CH3C(CH)CHC(CH2)CH3 on O/Ru(10-15) at an O precoverage of 13.3 atoms/nm², periodic surface cell of 1.35 square nanometres
functional: rev-vdW-DF2
remark: the layer rearranges into a higher form than its reference, and a lower one may exist; the search may have missed a lower arrangement of the layer
shortest bond from adsorbate C to surface Ru: 2.06 Å
longest C-C bond length within the adsorbate: 1.50 Å